{"formula": "clean (111) surface of copper", "case": "surface Cu atom (bonded to 9 Cu, and to Ge of the adsorbate; level with the adsorbate-free surface's top heavy atom) beside reacted GeF4 (split into F3Ge (on Cu) and F (on Cu)), surface concentration Γ = 1.14 nm⁻²", "xc": "r2SCAN+rVV10", "remark": "other products may be lower", "shortest bond length Cu-Cu [Å]": 2.47, "longest bond length Cu-Cu [Å]": 2.62, "bond length Cu-Ge (to the adsorbate) [Å]": 2.31}